{"formula": "hexagonal Pd-Pt compound Pd3Pt", "sg": "P63/mmc, No. 194", "xc": "r2SCAN-L", "computed electronic band gap [eV]": 0.00}